Within r2SCAN+rVV10, tetragonal BaPtGa3 (space group I4mm, tetragonal) is found to have a net moment of 0.00 μB per atom.
Within HSE, KZnI (space group P4/nmm) is found to have a net moment of 0.00 μB per atom.
Tl2IBr (space group Cmcm) was studied in r2SCAN+rVV10, where its net moment equals 0.00 μB per atom.
Within HSE, tetragonal TaBO4 (tantalum borate) (space group I4_1/amd, tetragonal) is found to have a net moment of 0.00 μB per atom.
tetragonal KSeS (space group I-42d, tetragonal) was studied in r2SCAN+rVV10, where its net moment equals 0.00 μB per atom.
Within r²SCAN, rhombohedral MoO2F2 (molybdenum difluoride dioxide) (space group R3, rhombohedral) is found to have a net moment of 0.00 μB per atom.
orthorhombic Na2NiP (space group Cmcm, orthorhombic) was studied in r²SCAN (remark: the magnetic order is undecided), where its net moment equals 0.19 μB per atom.
cubic Hg3S2F2 (space group I2_13, cubic) was studied in r2SCAN+rVV10, where its net moment equals 0.00 μB per atom.
tetragonal KPtZn (space group P4/nmm, tetragonal) was studied in r²SCAN, where its net moment equals 0.00 μB per atom.
hexagonal Ti2WC3 (space group P6_3/mmc, hexagonal) was studied in r²SCAN, where its net moment equals 0.00 μB per atom.
trigonal Ag2BaS2 (space group P-3m1, trigonal) was studied in r2SCAN+rVV10, where its net moment equals 0.00 μB per atom.
Within r²SCAN, Mg3Pd3Sn2Ge (space group Imm2) is found to have a net moment of 0.00 μB per atom.